First-principles data

With PBEsol ΔSCF on r2SCAN+rVV10 geometries, we obtain for a C atom (bonded to O and 2 C) of intact adsorbed hexafluoroacetylacetone (enol) on non-crystalline Si$_{2}$N$_{2}$O with 1.7 NH$_{2}$, 3.4 OH and 3.4 NH terminations per nm² (surface concentration Γ = 0.85 nm⁻²) (remark: its lab check passed, but had no case like this; one small patch, and a learned potential made the glass; the surface is metastable, as it has a lower form; at best metastable, as a reacted form is lower) a core-level C 1s binding energy (from the vacuum level of the adsorbate-free surface, calibrated to one measured line) of 291.94 eV.